DFT results

We ran r2SCAN meta-GGA on Cs2CdGeI6 in Pm and found that its crystal density is 4.67 g/cm³, its signed distance to the hull of all other phases (positive above) is 31 meV/atom and its cohesive energy is 2.41 eV per atom.